DFT results

According to DFT (r2SCAN), NbHgO2 (space group P-6m2) has a computed band gap of 0.00 eV. According to r2SCAN+rVV10, P2O3 (space group P2_1/c) has a bulk modulus B0 of 19 GPa. According to DFT (r2SCAN), Ti18MnMg4LiN24 (space group Immm) has a largest local moment of 3.81 μ_B, a saturation magnetization of 0.00 T, an absolute value of the spin polarization at EF of 0.00 % and an energetic preference for ferromagnetism over the lowest-lying alternative ordering of -27 meV per magnetic atom. According to hybrid DFT (HSE06), NbAgCs2Te4 (space group Fddd) (temperature: 300) has a HSE06 BTE lattice thermal conductivity κL in the best-conducting direction at 300 K of 0.36 W m⁻¹ K⁻¹, a mean lattice contribution to the thermal conductivity at 300 K with all elements monoisotopic (Boltzmann equation, HSE06) of 0.23 W m⁻¹ K⁻¹, a 4ph share of the total scattering rate of heat-carrying phonons at 300 K (HSE06 phonon BTE) of 25.6 %, a κ-weighted median phonon MFP (HSE06, BTE, 300 K) of 4.1 nm, a κL along a at 300 K (HSE06, BTE) of 0.36 W m⁻¹ K⁻¹ and a κ_lat along the b axis at 300 K from the phonon Boltzmann equation in HSE06 of 0.17 W m⁻¹ K⁻¹. At the DFT (r2SCAN) level, Au9RhY5 (space group I4) shows an electrical resistivity due to phonon scattering at 300 K in the direction of highest conductivity, calculated with r²SCAN of 15.51 micro-ohm cm, a ratio of the largest to the smallest principal resistivity calculated with r2SCAN of 1.14, a phonon-limited resistivity at 77 K from the Ziman formula (r2SCAN) of 3.53 micro-ohm cm, a temperature coefficient of the phonon-limited resistivity at 300 K in r2SCAN of 0.345 % per K, an electron transport lifetime τtr at 300 K (Drude model, r2SCAN) of 19.2 fs and an unscreened plasma frequency ωp from the r²SCAN functional of 3.89 eV. According to DFT (r2SCAN), Zr7HfO16 (space group I-4m2) has a volumetric mass density of 6.58 g/cc, a signed distance to the hull of all other phases (positive above) of 29 meV/atom and a crystal binding energy relative to isolated atoms of 7.54 eV/atom. At the DFT (r2SCAN) level, Ta4BaK3O12 (space group Im-3m) shows a ΔHf of -3.01 eV/atom. According to Boltzmann equation in r2SCAN, Zn2SiO4-II (temperature: 300) has a r2SCAN BTE lattice thermal conductivity at 300 K, averaged over x, y and z of 10.52 W m⁻¹ K⁻¹, a κ_lat along the lowest-conductivity axis (T = 300 K, BTE, r²SCAN) of 10.25 W m⁻¹ K⁻¹, a κL,max/κL,min at 300 K (r2SCAN, BTE) of 1.08, an average relative linewidth ⟨Γ/ω⟩ at 300 K from the r2SCAN phonon Boltzmann equation of 1.31 % and a coherence fraction κC/(κP + κC) at 300 K from r2SCAN BTE calculations of 2.50 %. At the DFT (r2SCAN) level, Na5As3 (space group P4/mmm) shows a spectral width of the transparent region above the lowest plasmon frequency of 0.00 eV, a width of the hyperbolic energy window of 2.33 eV, a CIELAB chroma of 26, a perceptual lightness L* of 83, a CIELAB a* of -7 and a b* of 26. At the r2SCAN+rVV10 level, SnCd3Hg3TlAs3Se12 (space group P1) shows a rigidity modulus of 8 GPa and an elastic modulus of 21 GPa. According to phonons at Γ and the response to a field (r2SCAN+rVV10), NaMgSb (space group P4/nmm) (temperature: 900, bands: hse06, carriers: holes, doping: 19) has a low-frequency dielectric constant used as input to AMSET of 14.8 and an effective polar optical phonon energy ħω_po of 21 meV. According to HSE06 with spin-orbit coupling where it matters, averaged at 300 K, SnTiO3 (space group R3m) has an average hole effective mass (HSE06) of 0.66 m_e.